Computed values

We ran harmonic transition-state theory on RPBE//rev-vdW-DF2 on the reaction CH3CH(CH3)OH* → CH3CH(CH3)O* + H* on Ru(0001) precovered with 2.5 acac per nm² (1.59 nm² cell, acac: acetylacetonate) (remark: the barrier may be too high, as the path starts above the reactants' lowest state; any barrier to entering the layer is left out; may be too fast, as any rise to the separated fragments isn't counted) and found that its base-10 logarithm of the reaction probability per incident gas molecule at 300 °C, if not blocked by the layer is -14.3.